At the r²SCAN0 level, rock-salt ytterbium(II) sulfide shows an elastic stiffness coefficient c33 of 152 GPa, an elastic stiffness coefficient c44 of 37.8 GPa and an elastic stiffness coefficient c66 of 37.8 GPa.

At the revTPSS level, CdSiP2 (I-42d) shows an aggregate shear modulus of 36.8 GPa, a Young's modulus of a randomly oriented polycrystal of 95.4 GPa, a ν_iso of 0.298, an elastic stiffness coefficient c11 of 118 GPa, an elastic stiffness coefficient c12 of 57.1 GPa and an elastic stiffness coefficient c13 of 65.0 GPa.